First-principles data

| Crystal | Space group | System | Method | Ge–neighbour distance averaged over the 12 closest atoms [Å] |
|---|---|---|---|---|
| Sr6SnGeO2 | Pmma | 2 + 2 superlattice | DFT (PBEsol) | 3.548 |